yttrium aluminium monoclinic (Al₂Y₄O₉) was studied in DFT (r2SCAN), where its 11 component of the elastic stiffness tensor in Voigt notation equals 230 GPa, its 12 component of the elastic stiffness tensor in Voigt notation equals 74.0 GPa, its 13 component of the elastic stiffness tensor in Voigt notation equals 83.6 GPa, its 22 component of the elastic stiffness tensor in Voigt notation equals 227 GPa, its 23 component of the elastic stiffness tensor in Voigt notation equals 89.1 GPa and its 33 component of the elastic stiffness tensor in Voigt notation equals 217 GPa.
Within r2SCAN+rVV10, CaSr₂P₄ (#43) is found to have a 44 component of the elastic stiffness tensor in Voigt notation of 33.0 GPa, a 55 component of the elastic stiffness tensor in Voigt notation of 27.0 GPa and a 66 component of the elastic stiffness tensor in Voigt notation of 32.8 GPa.
Within r2SCAN+U, FeBi₃O₇ (#4) is found to have a 46 component of the elastic stiffness tensor in Voigt notation of -3.7 GPa.
Within DFT (r2SCAN), Zn₂SrBa₂ (#65) is found to have a 44 component of the elastic stiffness tensor in Voigt notation of 10.6 GPa, a 55 component of the elastic stiffness tensor in Voigt notation of 6.2 GPa and a 66 component of the elastic stiffness tensor in Voigt notation of 11.4 GPa.
Sr₄Ba₃O₇ (#71) was studied in DFT (r2SCAN), where its 44 component of the elastic stiffness tensor in Voigt notation equals 41.6 GPa, its 55 component of the elastic stiffness tensor in Voigt notation equals 49.0 GPa and its 66 component of the elastic stiffness tensor in Voigt notation equals 44.5 GPa.
Within DFT (r2SCAN), Hg₂Cs (#74) is found to have a 44 component of the elastic stiffness tensor in Voigt notation of 6.3 GPa, a 55 component of the elastic stiffness tensor in Voigt notation of 6.1 GPa and a 66 component of the elastic stiffness tensor in Voigt notation of 4.4 GPa.
Within r2SCAN+rVV10, Sb₃AsS₆ (#11) is found to have a 44 component of the elastic stiffness tensor in Voigt notation of 2.3 GPa, a 55 component of the elastic stiffness tensor in Voigt notation of 10.7 GPa, a 66 component of the elastic stiffness tensor in Voigt notation of 21.7 GPa, a 15 component of the elastic stiffness tensor in Voigt notation of 8.0 GPa, a 25 component of the elastic stiffness tensor in Voigt notation of 6.4 GPa and a 35 component of the elastic stiffness tensor in Voigt notation of 0.4 GPa.
Zn₃AgCuLa (#187) was studied in DFT (r2SCAN), where its 11 component of the elastic stiffness tensor in Voigt notation equals 131 GPa, its 12 component of the elastic stiffness tensor in Voigt notation equals 60.9 GPa, its 13 component of the elastic stiffness tensor in Voigt notation equals 65.1 GPa, its 33 component of the elastic stiffness tensor in Voigt notation equals 151 GPa and its 44 component of the elastic stiffness tensor in Voigt notation equals 41.1 GPa.
ZnSeO3 (P21/c) was studied in DFT (r2SCAN), where its 46 component of the elastic stiffness tensor in Voigt notation equals 8.7 GPa.
In₅AgTi₄ (#123) was studied in DFT (r2SCAN), where its 11 component of the elastic stiffness tensor in Voigt notation equals 172 GPa, its 12 component of the elastic stiffness tensor in Voigt notation equals 47.0 GPa, its 13 component of the elastic stiffness tensor in Voigt notation equals 64.9 GPa, its 33 component of the elastic stiffness tensor in Voigt notation equals 121 GPa, its 44 component of the elastic stiffness tensor in Voigt notation equals 63.9 GPa and its 66 component of the elastic stiffness tensor in Voigt notation equals 40.6 GPa.
Within DFT (r2SCAN), TiNiRhSn (F-43m) is found to have a 11 component of the elastic stiffness tensor in Voigt notation of 179 GPa, a 12 component of the elastic stiffness tensor in Voigt notation of 178 GPa and a 44 component of the elastic stiffness tensor in Voigt notation of 56.3 GPa.
Within DFT (r2SCAN), Ta3Nb8 (C2/m) is found to have a 44 component of the elastic stiffness tensor in Voigt notation of 46.5 GPa, a 55 component of the elastic stiffness tensor in Voigt notation of 48.9 GPa, a 66 component of the elastic stiffness tensor in Voigt notation of 43.9 GPa, a 15 component of the elastic stiffness tensor in Voigt notation of 9.2 GPa, a 25 component of the elastic stiffness tensor in Voigt notation of -17.5 GPa and a 35 component of the elastic stiffness tensor in Voigt notation of 7.1 GPa.
Within DFT (r2SCAN), Zr₆C₂ON₃ (#12) is found to have a 44 component of the elastic stiffness tensor in Voigt notation of 172 GPa, a 55 component of the elastic stiffness tensor in Voigt notation of 169 GPa, a 66 component of the elastic stiffness tensor in Voigt notation of 152 GPa, a 15 component of the elastic stiffness tensor in Voigt notation of -19.6 GPa, a 25 component of the elastic stiffness tensor in Voigt notation of 29.9 GPa and a 35 component of the elastic stiffness tensor in Voigt notation of 3.2 GPa.
Within DFT (r2SCAN), AuPdRhTi (#47) is found to have a 11 component of the elastic stiffness tensor in Voigt notation of 306 GPa, a 12 component of the elastic stiffness tensor in Voigt notation of 183 GPa, a 13 component of the elastic stiffness tensor in Voigt notation of 160 GPa, a 22 component of the elastic stiffness tensor in Voigt notation of 305 GPa, a 23 component of the elastic stiffness tensor in Voigt notation of 145 GPa and a 33 component of the elastic stiffness tensor in Voigt notation of 301 GPa.
Within DFT (r2SCAN), pyrochlore Ta₂Ca₂O₇ is found to have a 11 component of the elastic stiffness tensor in Voigt notation of 290 GPa, a 12 component of the elastic stiffness tensor in Voigt notation of 101 GPa and a 44 component of the elastic stiffness tensor in Voigt notation of 118 GPa.
Within r2SCAN+rVV10, C₂₄H₂₂Cu₂I₂N₄ (#2) is found to have a 24 component of the elastic stiffness tensor in Voigt notation of 3.7 GPa, a 25 component of the elastic stiffness tensor in Voigt notation of 0.8 GPa, a 26 component of the elastic stiffness tensor in Voigt notation of 2.1 GPa, a 34 component of the elastic stiffness tensor in Voigt notation of -0.6 GPa, a 35 component of the elastic stiffness tensor in Voigt notation of -4.4 GPa and a 36 component of the elastic stiffness tensor in Voigt notation of 4.7 GPa.